DFT results

SnSiO4 (Cmmm), +4.5% shear strain between [001] and [010] by HSE06 hybrid DFT → theoretical band gap E_g 4.09 eV
InScLiCa (F-43m) by optB86b-vdW → cell volume per atom 24.2 A^3/atom